When a neutral O vacancy (next to 1 Cu, 2 Ga and 1 In) in Cu2InGaO4 in Pmma (32-atom cell, from the pure elements) is calculated with DFT-LDA (remark: doubtful: it includes the strain energy of another functional's geometry), the formation energy E_f is 4.0 eV.
We ran SevenNet-0 (machine-learned potential) on the neutral sulfur vacancy in wurtzite CdS in P6_3mc (Cd-rich chemical potentials, 36 atoms per supercell, biaxial ε_∥ = -1.6% in (0001)) and found that its formation energy E_f is 1.2 eV.
We ran DFT (PBEsol) on a neutral Si vacancy (site 3 of 3) in Ge7Si3 in R3m (30-atom cell, Ge-rich) (remark: doubtful) and found that its formation energy E_f is 2.5 eV.
We ran r2SCAN meta-GGA on the neutral sodium vacancy in Na2LiRh3O6 in C2/m (36-atom supercell, elemental reference states) and found that its formation energy E_f is 2.6 eV.
We ran SevenNet-l3i5 (machine-learned potential) on the neutral barium vacancy in BaEuSi4 in P-3m1 (24-atom supercell, elemental reference states) and found that its formation energy E_f is 1.5 eV.
When the neutral aluminum vacancy in Mg2GaAl3O8 in R-3m (28-atom supercell, elemental reference states) is calculated with DFT (PBEsol), the formation energy E_f is 12.1 eV.
We ran PET-OMat-S (machine-learned potential) on the neutral sulfur vacancy (site 5 of 7) in NbW3S7Se in P3m1 (36-atom supercell, elemental reference states) (remark: doubtful: it includes the strain energy of another functional's geometry) and found that its formation energy E_f is 3.1 eV.
When the neutral silicon vacancy in Zr2CSi in Pmc2_1 (32-atom supercell, elemental reference states) is calculated with PET-OMat-S (machine-learned potential), the formation energy E_f is 0.9 eV.